With r²SCAN, we obtain for ordered Mn2Ga0.5Al0.5 (Cmmm, No. 65) (-3.6% biaxial strain in the (001) plane) a lowest zone-centre optic mode frequency (negative when imaginary) of 207.2 cm⁻¹.

With optB88-vdW, we obtain for Hf2Ta2CN3 (P4mm) a density of states within about 0.2 eV of the Fermi energy of 0.325 states/eV per atom.